orthorhombic Al<sub>4</sub>PAs<sub>3</sub> (Amm2), shear strain of +3.6% between the [001] and [010] directions by MACE-MPA-0 (machine-learned potential) → lowest optical phonon at the zone centre (negative if imaginary) 80.76 cm⁻¹